DFT results

HSE06-D3(BJ)//r2SCAN+rVV10 run on α-cristobalite SiO2(101) with 4.9 single silanols per nm², etch step (*O)SnF3 + HCl(g) → *OH + SnClF3(g) (HCl breaking the last Sn-O back bond; once the site has reacted with 2 HF; Sn in place of the reacting Si atom; the site also has a dative bond to *OH), 1.63 nm² cell finished: calculated E_gap (thin slab, incl. surface states, before reaction) = 6.85 eV, pre-reaction highest occupied energy level of the slab with respect to vacuum = -9.62 eV, lowest unoccupied level of the slab relative to the vacuum level before reaction = -2.77 eV, calculated band gap E_g of the thin slab after reaction (surface states included, any gas-phase product removed) = 7.63 eV, vacuum-referenced energy of the slab's highest occupied state after reaction and desorption of any volatile product = -9.07 eV, vacuum-referenced energy of the slab's lowest unoccupied state after reaction and desorption of any volatile product = -1.44 eV
HSE06-D3(BJ)//r2SCAN+rVV10 run on Si(111), with one H on each top Si atom, etch step (*Si)SiH3 + HF(g) + H2O(g) → *SiH + H2O(g) + SiH3F(g) (HF breaking the last Si-Si back bond, with H2O as the proton's relay), 1.15 nm² cell (remark: its k-points omit Γ, so the gap may be too wide) finished: calculated E_gap (thin slab, incl. surface states, before reaction) = 1.85 eV, pre-reaction highest occupied energy level of the slab with respect to vacuum = -5.28 eV, lowest unoccupied level of the slab relative to the vacuum level before reaction = -3.43 eV, calculated E_gap (thin slab, incl. surface states, TS) = 1.84 eV, calculated band gap E_g of the thin slab after reaction (surface states included, any gas-phase product removed) = 1.85 eV, vacuum-referenced energy of the slab's highest occupied state after reaction and desorption of any volatile product = -5.27 eV